At the PBE level, monoclinic Ti3VO8 (Cm) shows an average distance between V and its 5 nearest neighbours of 1.920 Å and an average distance between Ti and its 5 nearest neighbours of 1.933 Å.

According to PBEsol, HfTiNbVO8 (Cm) has an average distance between V and its 5 nearest neighbours of 1.988 Å and an average distance between Nb and its 5 nearest neighbours of 1.971 Å.